Within LDA, the (100) surface of CrAs (space group Pnma) (11.2 Å film) (remark: doubtful: the cells may differ in a second way, such as a distortion that only some of them made, so their differences needn't come from the stated change) is found to have a density of states within about 0.2 eV of the Fermi level of 0.950 states/eV per atom, a spin polarisation near the Fermi level of 18.44 % and a largest spin moment on one atom of 2.737 μB. monoclinic GaIn5Se5S (space group Cm) was studied in PBE+D3(BJ), where its lattice constant a equals 16.62 Å, its lattice constant b equals 3.953 Å, its lattice constant c equals 12.25 Å, its density equals 5.318 g/cm³, its mean distance to the nearest neighbour equals 2.579 Å and its β of the conventional cell equals 123.8 °. orthorhombic Ni3Pd (space group Pmmm) was studied in SevenNet-0 (machine-learned potential), where its formation energy equals 0.07 eV/atom. Within PBEsol, the (100) surface plane of orthorhombic BiInAg (space group Imm2) (thickness t = 8.0 Å) is found to have a surface energy of 0.42 J/m2.